(101)-oriented alpha-cristobalite SiO2 with 4.9 surface NH2 sites per nm², band of the rock of NH2 bonded to Si (mixed with the motion of the slab's own bonds; 7 modes per cell) at the reacting site before the step N-H* + HfCl4 → N-HfCl3* + HCl, supercell cross-section 1.6 nm² / rev-vdW-DF2 (remark: not checked against measurements; one of several forms of this termination) / absolute IR intensity A per cell (E-field perpendicular to the surface) 20 km/mol
Bi at the Σ13 (431)[-111] symmetric tilt grain boundary in bcc Mo, Mo substitutional site, 2.3 Å off the boundary plane, 1 solute/1.01 nm² / DFT-r2SCAN (remark: this method missed its lab check) / solute segregation energy, referenced to a substitutional site in bulk Mo (negative values favour segregation) -0.60 eV
I2* → 2 I* on Ni/Si-terminated NiSi(111) at 13.0 O nm⁻² precoverage, cell cross-section 1.16 nm^2 / optB88-vdW//rev-vdW-DF2 (remark: the same calculation in rev-vdW-DF2 missed its lab check on clean surfaces' barriers; the layer has a lower arrangement that the search missed; the surface itself rearranges; counts from the reactant's rearranged layer; the top may be too high, as its layer is in a higher form than the reactant's; may include a further rebuilding of the surface; any barrier to entering the layer is left out; only an estimate, as no saddle converged) / transition-state level on the energy profile, with the gas-phase reactant as zero -0.46 eV
sphalerite (ZnS), hydrogen-hydrogen pair (H_i–H_i), charge 0, D2d symmetry, local vibrational mode: the 3rd highest of 4, mainly a rattling of the whole H2 molecule / DFT-r2SCAN / harmonic isotopic wavenumber shift for H → D substitution at both H sites of the defect -181.2 1/cm / harmonic H/D frequency ratio with both H atoms of the defect replaced by D 1.378
a single Pt adatom on Ni(111) under 1.5% of biaxial tension / RPBE / nearest-neighbour distance to Ni at the saddle point for the most facile hop 2.39 Å / Δz from the clean surface's topmost atom, at the saddle point of the hop with the lowest activation energy 1.88 Å / Bader partial charge at the lowest-barrier hop's transition state -0.42 e / abs(ms) of the adatom from Hirshfeld partitioning, saddle point of the lowest-barrier hop 0.42 μB
amorphous InGaO_x (In/Ga = 1/5), O atom (bonded to 1 In and 2 Ga; 3.03 Å from the defect) at an O vacancy holding one H (charge +1; as H on metal; the missing O was bonded to 1 In and 2 Ga; nearest metals Ga at 1.8 Å, In at 2.3 Å, Ga at 3.0 Å, Ga at 3.6 Å and Ga at 3.7 Å) / LAK on r2SCAN geometries (remark: such values missed their lab check; a learned potential made the glass; includes a lasting rearrangement of the glass) / ¹⁷O quadrupole coupling constant (C_Q) 3.40 MHz
Ge-for-Zr substitution in amorphous ZrB2, site-averaged / PBEsol on r2SCAN geometries (remark: not checked against measurements; a learned potential made the glass; some hops end in hardly any well; some hops differ from the host atom's; only 2 sites gave a value; sites were chosen for an easy hop of the host's atom) / activation energy of the vacancy hop relative to that of Zr itself (difference in barriers minus vacancy binding) -1.05 eV
the reaction Mo((CH3)3CN)2(N(CH3)2)2* → Mo((CH3)3CN)2(N(CH3)2)* + N(CH3)2* on Si-terminated tetragonal MoSi2(112) precovered with 3.6 I per nm², 1.65 nm² cell / RPBE//rev-vdW-DF2 (remark: no saddle was found on the path; the reactant is unbound in this method, so this means little) / E_max(proposed path) − E(adsorbed reactant) 1.11 eV
PtAl2 (Fm-3m, no. 225), vacancy-mediated hafnium diffusion, Al-site substitutional–vacancy pair, vacancy also on the Al site / RPBE on r2SCAN geometries (remark: not checked against measurements) / solute–vacancy binding enthalpy at 0 K (positive when the pair is bound) 0.17 eV
gas-phase formation of W(PH2)Br4 and HBr from WBr5 and PH3 by protonolysis / ωB97X-D3(BJ) / doublet TS entropy relative to isolated reactants (T = 298 K, p = 1 bar) -159.5 J/(mol K) / zero-point energy of the doublet transition state relative to the separated reactants -0.8 kJ/mol
MgZnO2:Nb (space group Pmc2₁) with Nb substituting 6.25% of Mg, [Nb_Mg] = 1.3×10²¹ cm⁻³, ordered-alloy model without spin-orbit coupling, periodic arrangement of neutral dopant atoms, undoped bulk r2SCAN cell dimensions / TASK on r2SCAN geometries (remark: not checked against measurements) / rigid-band EF − E_CBM of the pure host at equal electron concentration 1.021 eV / DOS(EF) of the pristine host under equivalent rigid-band electron doping 2.3e+21 per eV per cm³
amorphous Ga-Zn oxide (Ga:Zn = 2:1), Ga atom (bonded to 4 O; 3.07 Å from the defect) at an O vacancy (charge +2; the missing O was bonded to 2 Ga and 1 Zn; nearest metals Zn at 1.7 Å, Ga at 2.2 Å, Ga at 2.6 Å, Ga at 3.1 Å and Zn at 3.1 Å) / DFT-r2SCAN (remark: not checked against measurements; a learned potential made the glass; includes a lasting rearrangement of the glass; without the cell's charged background, about 0.2 eV higher per unit of positive charge; with the core hole its sign may differ) / initial-state Ga 1s core-level shift (CLS) from the mean Ga binding energy in the defect-free film -0.04 eV / initial-state gallium 1s core-electron binding energy minus that of the same atom without the defect -0.35 eV
GaAs, palladium-for-gallium substitution (Pd_Ga), spin state with total moment 2 μB for defect charge +1 and 3 μB for defect charge 0 / DD-r2SCAN (remark: the spin is unsure; such values missed their lab check) / vertical photoluminescence energy for electron capture at charge +1 1.15 eV / E_opt (vertical), electron photoionization to the conduction band from charge 0 1.27 eV / Eem^vert (h⁺ capture, initial q = 0) 0.08 eV / vertical photoionization energy for hole emission from charge state +1 0.20 eV
Mn adatom on bare NiAl(110) / RPBE (remark: the same calculation in r2SCAN+rVV10 missed its lab check on barriers) / Ea for hopping along the fast-diffusion direction 0.379 eV / Ed (hopping, second easiest direction) 0.462 eV
amorphous In2O3, O atom (bonded to 3 In; 2.70 Å from the defect) at an O vacancy holding one H (charge +1; as H on metal; the missing O was bonded to 4 In; nearest metals In at 2.2 Å, In at 2.3 Å, In at 2.3 Å, In at 2.6 Å and In at 3.9 Å) / HSE06 on r2SCAN geometries (remark: such values missed their lab check; a learned potential made the glass) / ¹⁷O quadrupole coupling constant (C_Q) 3.85 MHz
single N atom inserted into amorphous Ru50Ta50, mean of the supercells, without zero-point correction / PBEsol on rescaled r2SCAN geometries (remark: not checked against measurements; a most stable site has a host atom moved to another place, and a lower one may have been missed; for H in metallic glasses such barriers are mostly above the measured ones; a learned potential made the glass) / diffusion barrier 1.73 eV
Al(CH3)2Cl2* dissociation to Al(CH3)Cl2* + CH3* on Ni2Al3(10-11)-Al / harmonic transition-state theory on r2SCAN+rVV10//rev-vdW-DF2 (remark: the same calculation in rev-vdW-DF2 missed its lab check on barriers) / log10 of the rate constant of the forward reaction in s⁻¹ at 200 °C 7.5 / log10 of the rate constant of the forward reaction in s⁻¹ at 300 °C 8.2 / log10 of the rate constant of the forward reaction in s⁻¹ at 400 °C 8.6 / log10 of the reverse rate coefficient in s⁻¹ per surface site at 300 °C, for unit coverages of the reacting species 1.8
clean monoclinic HfO2(001) surface, Hf atom (bonded to 4 N, and to 2 O of the surface) of intact adsorbed Hf(NMe2)4, surface coverage 0.95 nm⁻² / r2SCAN on r2SCAN+rVV10 geometries (remark: the surface is metastable, as it has a lower form; partly dissociated, with a bond stretched by over 18%; includes a rearrangement of the slab) / ground-state q_Bader(Hf) 2.47 e / Bader atomic charge q(Hf) in the core-hole final state, hole charge counted 2.48 e / ΔN_Bader of the adsorbate (core-hole state minus ground state, overestimates charge transfer) 0.27
SiC (F-43m, no. 216), F_i at the C core of the Lomer edge dislocation, Burgers vector 1/2⟨110⟩, line along ⟨110⟩, glide plane (001), core structure: 5/7 ring, one defect per 12.3 Å of line / HSE06 on r2SCAN geometries (remark: not checked against measurements; the crystal between the cell's cores is strongly sheared) / most stable charge state at the dislocation core with the Fermi level at mid-gap 1 e / ground-state charge of the defect in bulk material away from the dislocation, EF at the middle of the band gap 1 e / charge transition level ε(+1/-1) at the dislocation core, relative to the bulk VBM 1.71 eV / Fermi level above the bulk VBM at which the defect in the bulk changes between charge states +1 and -1 1.15 eV
sinoite (Si2N2O), nitrogen-boron pair (N_O–B_Si), charge 0, spin 1, about C1 symmetry, nucleus: N with 1 B at 1.59 Å and 1 Si at 1.80 Å, part of the defect and with the most spin / r2SCAN on HSE06 geometries (remark: in a test radical the isotropic part was over 25% off the all-electron value) / ¹⁴N isotropic hyperfine coupling constant 46.1 MHz / nitrogen-14 anisotropic hyperfine parameter (A∥ − a)/2 -19.3 MHz
AlAs, silicon-silicon pair (Si_Al–Si_Al), charge 0, atom: Si with 3 As at 2.40 Å and 3 Al at 2.94 to 2.96 Å, part of the defect / PBEsol ΔSCF on r2SCAN geometries (remark: such values missed their lab check; one k-point can split like atoms by about 0.3 eV; the frozen core may make Si's shifts 10 to 20% too large) / Si 2p core-level binding energy shift relative to substitutional Si on the Al site in charge state +1 -1.45 eV
1:1 complex formation in water (Te(HO2)(OH)3 + H2O2 ⇄ Te(HO2)2(OH)2(H2O)), ligand, in any protonation state: peroxide / PBE0-D3(BJ)/SMD//B3LYP-D4 with no outer waters (remark: not checked against measurements, and ωB97M-V/SMD's mean absolute error on binding constants is 9.3 log units) / log K at 25 °C -1.7
GaN, interstitial tungsten atom (W_i), charge +1, spin 1/2, about Cs symmetry, nucleus: Ga with 4 N at 1.93 to 1.96 Å, 4.01 Å from the atom with the most spin, mean of 2 alike / r2SCAN on HSE06 geometries (remark: the isotropic part lacks core polarization; in a test radical the isotropic part was over 25% off the all-electron value) / ⁶⁹Ga isotropic hyperfine coupling -6.08 MHz / Ga-69 dipolar hyperfine constant A_dip (A∥ = A_iso + 2A_dip) 0.92 MHz
tetragonal-phase (P4mm) PbTiO3 (001) capacitor with a SrO-ended SrRuO3(001) lower electrode and an Au(001) upper electrode, shorted, 17 cation planes thick, ending in TiO2, cubic perovskite SrRuO3 and fcc Au strained to fit the film, abrupt single-domain model, polarized away from the top interface, reached by spontaneous reversal from the opposite polarity, at the interface that the polarization points away from / r2SCAN+rVV10 (remark: not checked against measurements; the top electrode is strained by up to 5.7%) / d(outermost film cations–first electrode plane) 2.56 Å / vertical buckling in the electrode's terminating layer at the interface 0.00 Å / areal charge density σ of the nearer electrode half from Bader analysis 1.40 e/nm² / average net Bader charge of the outermost O in the film -1.16 e / maximum vertical offset Δz of the film's O from its outermost cations (positive toward the electrode) 0.25 Å